Compound; Case; Method; Remark; Integrated IR absorption intensity per cell, summed over both in-plane polarisations [km/mol]
α-cristobalite SiO₂(101) surface with 4.9 single silanol groups per nm²; "band of the Si-O stretch of OH bonded to Si (mixed with the motion of the slab's own bonds; 2 modes per cell) at the reacting site before the step O-HfI3* + H2S → O-HfI2(SH)* + HI (earlier: HfI4 binds at O-H and loses I as HI), 1.6 nm² cell"; PBEsol; "not checked against measurements; rough, from few k-points"; 210